Computed values

BiSb2Te3 [P-3m1], I substituting for Te (next to 3 Sb), 1 in 18; r2SCAN+D3(BJ) (remark: doubtful); substitution energy 0.3 eV
fluorite-type PtSn2 [Fm-3m], V substituting for Sn, 1 in 16; MACE-MPA-0 (machine-learned potential); substitution energy 0.7 eV
Ca2PtGe2 [C2/m], Pb_Ge (4-fold site), 1 in 12; DFT-PBEsol; substitution energy 0.8 eV
Cd3ZnS3Te [P1], Sb_Cd (site 2 of 6), 1 in 12; DFT-PBEsol (remark: doubtful); substitution energy 2.1 eV
W3VS6Se2 [Imm2], P_S (next to 3 W), 1 in 12; HSE06+D3(BJ) (remark: doubtful: it includes the strain energy of another functional's geometry); substitution energy 2.3 eV
NbRu3Si2 [P4/mmm], W_Nb, 1 in 4; SOGGA (remark: doubtful: it includes the strain energy of another functional's geometry); substitution energy 0.4 eV
Cs2TeI4 [I4/mmm], Bi_Te, 1 in 4; hybrid DFT (HSE06) (remark: doubtful: it includes the strain energy of another functional's geometry); substitution energy -0.4 eV
NbMo7 [P4/mmm], Ti substituting for Mo (site 1 of 4), 1 in 28; GAM (remark: doubtful: it includes the strain energy of another functional's geometry); substitution energy -0.4 eV
FePtCu2 [I-4m2], Zn_Pt, 1 in 8; DFT-PBEsol; substitution energy 0.7 eV
Ba2ThAg2Se5 [C2/m], Sr_Ba, 1 in 6; DFT-PBEsol; substitution energy 0.3 eV
TiSnSe4 [P-3m1], Sb substituting for Ti, 1 in 6; DFT (LDA) (remark: doubtful: it includes the strain energy of another functional's geometry); substitution energy 2.8 eV
Ti2Te3 [R-3], As_Te, 1 in 18; DFT-PBEsol; substitution energy 0.2 eV